interstitial N at the Σ5 (310)[001] symmetric tilt grain boundary in bcc Mo, one N atom per 0.31 nm² of boundary, pulled along its normal at 0 K with the lateral lattice held, 52-site bicrystal 5.2 Å across at its narrowest with boundaries 13 Å apart; RPBE (remark: not checked against measurements; the boundary with N gave way in part first, so it may depend much on the loading steps; too small to tell from the scatter between runs); change in the ideal tensile strength from the clean boundary's: -8.8 %
zinc-blende indium phosphide (F-43m), indium on the phosphorus site, charge 0, spin 1, about C3v symmetry, nucleus: P with 4 In at 2.55 to 2.56 Å, 8.37 Å from the atom with the most spin, mean of 6 alike; DD-PBE0 on HSE06 geometries (remark: the isotropic part lacks core polarization); isotropic ³¹P hyperfine coupling a: 7.98 MHz; axial ³¹P hyperfine coupling b (A∥ = a + 2b): 3.40 MHz
TiN(001)–amorphous HfO<sub>2</sub>–TiN(001) junction, added O atom (bonded to 2 Hf at 1.95 to 2.03 Å and 1 Ti at 2.01 Å; 1.9 Å into the amorphous HfO2 from the electrode's outer plane) at interstitial O (1.9 Å into the amorphous HfO2 from the electrode's outer plane) in a stack; r2SCAN (remark: one small model of the interface; the stack has a lower, rebuilt form; includes a wider rearrangement of the stack; atoms move off their sites); Bader charge of O (ground state): -1.30 e; gain of electrons on the atom with a core hole (in the bands within about 1 eV of the Fermi level): -0.01
a-Ga<sub>2</sub>O<sub>3</sub>, O atom (neighbours Ga at 1.83 Å (which has 5 O), Ga at 1.89 Å (4 O), Ga at 1.94 Å (5 O); 3.16 Å from the defect) at an O vacancy holding one H (charge +1; as H on metal; the missing O was bonded to 3 Ga; nearest metals Ga at 1.7 Å, Ga at 2.1 Å, Ga at 2.3 Å, Ga at 3.3 Å and Ga at 3.3 Å); r2SCAN (remark: not checked against measurements; a learned potential made the glass; without the cell's charged background, about 0.2 eV higher per unit of positive charge; with the core hole its sign may differ); initial-state O 1s binding-energy shift (relative to its element's mean in the defect-free film): -0.28 eV; initial-state O 1s binding-energy shift (relative to the same atom without the defect): -0.77 eV